DFT results

crystal  system  method  remark  stable charge across the gap of monolayer WS2 [e]
threefold-coordinated O with a dangling bond (bonded to three Hf) near the a-HfO2/monolayer-WS2 interface  1.5 angstroms inside the HfO2 (amorphous) from interface 2  TASK  one site in one model; shallow levels aren't counted  -1